Al15C8SbS8 (C2); r2SCANh; computed bandgap energy: 0.46 eV
rock-salt PbPo(210) slab; DFT-r2SCAN; surface formation energy: 0.26 J m⁻²
Sc5Ge2(111) slab (C2/c); DFT-r2SCAN (remark: on (111), with the saddle 0.44 eV below the gas); dissociative adsorption barrier of gas-phase NH3 (r2SCAN): 0.00 eV
Mn2VGa (Fm-3m); DFT-r2SCAN; formation energy: -0.31 eV per atom